Computed values

| Crystal | Space group | Case | Theory | Result |
|---|---|---|---|---|
| 1T-NbS$_{2}$ | P$\bar{3}$m1, #164 | - | LDA | DOS near E$_{F}$ (about ±0.2 eV) 0.519 states/eV per atom; average band velocity magnitude at E$_{F}$ 5.076 10⁵ m/s; energy difference ΔE with respect to the R3m phase 26.62 meV per atom |
| monoclinic Cd$_{2}$Ge$_{3}$O$_{8}$ | C2/m, #12 | - | DD-RSH-CAM | theoretical band gap 4.93 eV |
| trigonal ZrAs$_{2}$O$_{6}$F$_{2}$ | P$\bar{3}$m1, #164 | -2.4% strain applied along the [0001] axis | LMBJ | theoretical E$_{g}$ (direct) 5.749 eV |
| trigonal Fr$_{2}$TiH$_{6}$ | P$\bar{3}$m1, #164 | in the Fr$_{2}$HfH$_{6}$ lattice | r2SCAN | bulk modulus B 10 GPa |